With r2SCAN, we obtain for Li4O5Te (space group #2) a second-order elastic constant C45 of 23.4 GPa, a second-order elastic constant C46 of 10.6 GPa and a second-order elastic constant C56 of 2.4 GPa.
Calculations on As2CuF12 (space group #2) with r2SCAN+rVV10 yield an effective hole mass 2° away from the [1−10] direction of 12 m0.
With r2SCAN, we obtain for YCoRu2C (space group P4/mmm) a real permittivity ε′ at 633 nm of 9.1 and an imaginary permittivity ε″ at 633 nm of 22.
Calculations on Cl2I4NaU (space group #5) with r2SCAN+U yield a separation of the two highest valence bands in the VBM spin channel of 0.01 eV.
With r2SCAN shifted to the HSE06 gap, we obtain for Cs2RbGdF6 (space group P21/c) a long-wavelength refractive index of 1.46, a high-frequency dielectric constant ε_∞ of 2.14, a RI at 589 nm of 1.47, a double refraction at long wavelengths of 0.002, a birefringence Δn at 589 nm of 0.002 and an Abbe no. of 91.
With r2SCAN+rVV10, we obtain for Br6CsIrRb2 (space group #59) a 4p-projected electron count per Br site in the occupied bands of 5.5 and a barycentre of the filled part of the Br 4p band referenced to the valence band edge E_v of -2.34 eV.
With r2SCAN, we obtain for IrNi4W (space group #216) an Im ε_inter at ħω = 0.5 eV of 106, an Im ε_inter at ħω = 0.75 eV of 81, an Im ε_inter at ħω = 1 eV of 57, an Im ε_inter at ħω = 1.25 eV of 54, an Im ε_inter at ħω = 1.5 eV of 58 and an Im ε_inter at ħω = 2 eV of 40.
Calculations on Cl2Cu3H6MgO6 (space group #164) with HSE06 yield a calculated smallest valence-to-conduction band separation at the same k-point of 4.04 eV.
Calculations on Sc2Ni3Si2 (space group Pbam) with r2SCAN yield a mean Bader basin volume V_Bader of Sc of 10.5 Å^3, a mean Bader basin volume V_Bader of Ni of 15.6 Å^3 and a mean Bader basin volume V_Bader of Si of 14.9 Å^3.
With HSE06, we obtain for C15H18ClNO4S (space group P21) a calculated smallest valence-to-conduction band separation at the same k-point of 4.96 eV and a calculated fundamental gap including spin–orbit effects of 4.96 eV.
With r2SCAN, we obtain for Cs4O12Pa3U (space group #229) a spontaneous magnetization of 0.034 T.
Calculations on NbW (space group Cmmm) with r2SCAN yield a V_zz(Nb) of 4.59 ×10²¹ V/m², an asymmetry parameter η of the Nb EFG tensor of 0.86, a Nb quadrupolar coupling magnitude of 35.5 MHz, a highest-frequency Nb NQR line of 5.55 MHz, a V_zz(W) of -9.28 ×10²¹ V/m² and an asymmetry parameter η of the W EFG tensor of 0.67.
Calculations on BH4Na (space group #137) with r2SCAN yield an electron mass m* in the basal (ab) plane of 0.47 m0 and an electron effective mass along [001] of 0.92 m0.
Calculations on Ir8In (space group I4/mmm) with r2SCAN yield a mean atoms-in-molecules (AIM) charge on Ir of -0.13 e and a mean atoms-in-molecules (AIM) charge on In of 1.00 e.
With r2SCAN+U, we obtain for F2MgMnO8P2V (space group #2) a second-order elastic constant C45 of 2.4 GPa, a second-order elastic constant C46 of 9.2 GPa and a second-order elastic constant C56 of 3.9 GPa.
With r2SCAN+rVV10, we obtain for Br6Na2Zr (space group #162) a mean atoms-in-molecules (AIM) charge on Na of 0.87 e, a mean atoms-in-molecules (AIM) charge on Zr of 2.29 e and a mean atoms-in-molecules (AIM) charge on Br of -0.67 e.
Calculations on CrNO5Ta2 (space group #31) with r2SCAN+U yield a cell volume per atom of 11.2 Å³/atom.
With r2SCAN+U, we obtain for LuFeO3 (space group P63cm) a Pugh ratio (K/G) of 2.23, a P-wave velocity V_P of 6.09 km s⁻¹, a shear wave velocity of 3.23 km s⁻¹, a Debye sound velocity v_D of 3.61 km s⁻¹, a θ_D of 469 K and a minimal lattice thermal conductivity (k_min) of 1.3 W m⁻¹ K⁻¹.
With HSE06, we obtain for BiBrTe (space group #156) a calculated band gap of 1.71 eV. Experimentally, it has a band gap of 0.6 eV (CdI2 type, approximate value).
Calculations on BaAgAuSnSe4 (space group C2) with r2SCAN+rVV10 yield a hole effective mass at 17° from the normal to the bc plane of 0.22 m0, a m_h* (∥ b) of 0.53 m0 and a m_h at 17° to [001] of 0.70 m0.
With r2SCAN+U+rVV10, we obtain for WICl3 (space group C2/m) a conduction-band effective mass of 4.30 m0.
Calculations on Ir3V (space group #59) with r2SCAN yield a mean atoms-in-molecules (AIM) charge on V of 1.37 e and a mean atoms-in-molecules (AIM) charge on Ir of -0.46 e.
Calculations on Lu2O12W3 (space group #15) with HSE06 yield a calculated band gap of 5.24 eV.
With r2SCAN, we obtain for PdTiZn6 (space group #123) a Drude plasma energy ħΩ_p of 4.80 eV, an RMS Fermi velocity of 6.60 ×10⁵ m/s, a product of resistivity and mean free path of 14.6 ×10⁻¹⁶ Ω m², a minimum plasma frequency of 3.24 eV, a maximum plasma frequency of 5.42 eV and a product of resistivity and electron mean free path along the most favourable axis of 11.7 ×10⁻¹⁶ Ω m².
With r2SCAN, we obtain for Pd5SeSn (space group #123) a cell volume per atom of 16.7 Å³/atom.
Calculations on AgBiBr6Pb (space group #163) with r2SCAN+rVV10 yield a Bi quadrupolar coupling magnitude of 18.2 MHz, a highest-frequency Bi NQR line of 3.04 MHz, a V_zz(Br) of -21.3 ×10²¹ V/m², an asymmetry parameter η of the Br EFG tensor of 0.97, a Br quadrupolar coupling magnitude of 159 MHz and a highest-frequency Br NQR line of 91.1 MHz.
Calculations on Cs2Cu3F12Hf (space group #166) with r2SCAN yield an unsigned on-site spin magnetic moment (Cu, w/ SOC) of 0.75 Bohr magnetons and a net spin moment μ_S from a spin-orbit calculation of 1.00 μB per formula unit.
Calculations on InNa2SbSe4 (space group #10) with r2SCAN+rVV10 shifted to the HSE06 gap yield a refractive index (589 nm, nearly ⊥ ab plane) of 3.26, an index of refraction at 5° to the a-axis for a wavelength of 589 nm of 3.74 and a real part of the refractive index for E ∥ b at 589 nm of 4.15.
Calculations on Cl2Cs2I4Te (space group #139) with r2SCAN + spin-orbit coupling yield a bandgap (r2SCAN, SOC included) of 1.49 eV.
With r2SCAN shifted to the HSE06 gap + spin-orbit coupling, we obtain for BiGeS3Tl (space group #11) a long-wavelength refractive index of 3.57, a high-frequency dielectric constant ε_∞ of 12.7, a RI at 589 nm of 4.13, a double refraction at long wavelengths of 0.423, a birefringence Δn at 589 nm of 0.460 and a direct absorption onset at α = 1 μm⁻¹ of 1.17 eV.
With r2SCAN+rVV10, we obtain for Y4SiSe2 (space group Cmcm) a mean atoms-in-molecules (AIM) charge on Y of 1.47 e, a mean atoms-in-molecules (AIM) charge on Si of -2.41 e and a mean atoms-in-molecules (AIM) charge on Se of -1.74 e.
Calculations on Ba6BrI3Pd2 (space group #12) with r2SCAN+rVV10 yield a mean atoms-in-molecules (AIM) charge on Ba of 1.22 e, a mean atoms-in-molecules (AIM) charge on Pd of -1.88 e, a mean atoms-in-molecules (AIM) charge on I of -0.88 e and a mean atoms-in-molecules (AIM) charge on Br of -0.90 e.